{"formula": "Si(CH₃)₃(N(C(CH₃)(NCH₃))(CH₃)) adsorbate on a Ni(111) slab", "xc": "rev-vdW-DF2", "nearest surface Ni distance from adsorbate N [Å]": 1.93, "nearest surface Ni distance from adsorbate C [Å]": 1.96, "longest carbon-nitrogen bond length in the adsorbate [Å]": 1.50, "length of the C–C bond in the adsorbed state [Å]": 1.52, "length of the N–Si bond in the adsorbed state [Å]": 1.86, "longest silicon-carbon bond length in the adsorbate [Å]": 1.89}